Within r²SCAN+U+rVV10, a (110)-oriented monoclinic FeCl2·2H2O surface (space group C2/m) (terminated by H over ClO) is found to have a surface energy of 0.23 J/m2.
Within r2SCAN meta-GGA, the (101) surface of Sc4In2O (space group I4/mmm) (ending in half a plane of ScO over Sc) is found to have a surface energy of 1.37 J/m2.
The (001) surface of Sc4ZrO (space group C2/c) (ending in half a plane of O over Sc) was studied in r2SCAN meta-GGA, where its surface energy equals 1.41 J/m2.
Within r2SCAN meta-GGA, the (112) surface of La2MgGa7 (space group P-4m2) (ending in 2 Ga over La2MgGa3) is found to have a surface energy of 0.69 J/m2.
Within r2SCAN meta-GGA, the (10-10) surface of wurtzite BeO (space group P63mc) (ending in BeO over BeO) is found to have a surface energy of 1.57 J/m2.
Within r²SCAN+rVV10, a (11-1)-oriented monoclinic K3BP2 surface (space group C2/c) (terminated by K over P) is found to have a surface energy of 0.32 J/m2.
Within r2SCAN meta-GGA, a (100)-oriented monoclinic YSnF7 surface (space group P21/c) (terminated by F over F) is found to have a surface energy of 0.33 J/m2.
a (0001)-oriented hexagonal BaPdTe surface (space group P63/mmc) (terminated by a half layer of Ba over PdTe) was studied in r²SCAN+rVV10 (remark: The ionisation energy lies outside the usual range, so it may be wrong), where its surface energy equals 0.95 J/m2.
a (100)-oriented tetragonal CoIn3 surface (space group P42/mnm) (terminated by a half layer of In over CoIn2) was studied in r2SCAN meta-GGA, where its surface energy equals 0.93 J/m2.
The (100) surface of TlAgSe (space group Pnma) (ending in half a plane of Tl over AgSe, AgSe and 2 Tl) was studied in r2SCAN meta-GGA, where its surface energy equals 0.24 J/m2.
Within r²SCAN+rVV10, a (100) slab of monoclinic dipotassium hexachlororuthenate (K2RuCl6) (space group C2/m) (terminated by Cl over K) is found to have a surface energy of 0.18 J/m2.
Within r2SCAN meta-GGA, a (10-1)-oriented monoclinic CuNbTe2 surface (space group P21/m) (terminated by 2 Te over Nb) is found to have a surface energy of 0.20 J/m2.